{"formula": "Na3Cl2I", "sg": "P-3m1", "xc": "PBEsol", "remark": "doubtful: it includes the strain energy of another functional's geometry", "E_form [eV/atom]": -1.67}